DFT results

2×1-reconstructed Si(100) with both atoms of each dimer terminated by one Cl apiece, reaction B2H6 → B2H5* + H* (opening one of the surface's Si-Si bonds), supercell area of 1.18 nm² by r2SCAN+rVV10 => B-Si distance of the bond formed in the reaction, in the product geometry 2.03 Å, H-Si distance of the bond formed in the reaction, in the product geometry 1.49 Å